Computed values

| crystal | symmetry | case | functional | result |
|---|---|---|---|---|
| WTi2Si6 | C222, No. 21 | - | PBEsol | average volume per atom 13.6 A^3/atom |
| Fe2Ga3 | P-3m1, No. 164 | - | LDA (VWN) | calculated electronic band gap 0.00 eV |
| BaGa4Si3 | P4/mmm, No. 123 | - | r2SCAN | electrical resistivity at 300 K 14.3 μΩ·cm |
| WCo2 | Fd-3m | - | MS0 | formation energy 0.00 eV/atom |
| TaVCu6Zn4 | I4/mmm, No. 139 | at 10 GPa | r2SCAN+SOC | average volume per atom 12.1 A^3/atom |
| Rb5NaC2O6F2 | Pm, No. 6 | - | HISS+SOC | average volume per atom 18.5 A^3/atom |
| TiPt5P | P4/mmm, No. 123 | +1.5% shear deformation between [110] and [001] | r2SCAN-L | calculated electronic band gap 0.00 eV |
| HgMg3Te2Se2 | Cmm2, No. 35 | - | MACE-MPA-0 (machine-learned potential) | average volume per atom 31.5 A^3/atom |
| Mo4AlPt3 | Amm2, No. 38 | - | r2SCAN+SOC | average volume per atom 15.1 A^3/atom |
| MgCuZn2 | I-4m2, No. 119 | - | PBEsol | mean density of states in a window of roughly ±0.2 eV centred on EF 0.246 states/eV per atom; ⟨vF⟩ 11.29 10⁵ m/s; G_Hill 20.11 GPa; modulus of elasticity (Hill average) 55.94 GPa; C11 132.0 GPa; C12 44.14 GPa |
| Sc3SiO | P4/mbm, No. 127 | - | MACE-MPA-0 (machine-learned potential) | bulk elastic modulus 105 GPa |
| InVO4 | Cmcm | +1.5% biaxial strain in the (100) plane | r2SCAN | lowest optical phonon frequency at Γ (imaginary shown as negative) 109.3 cm⁻¹; average high-frequency dielectric constant 3.836; directionally averaged long-wavelength refractive index 1.959 |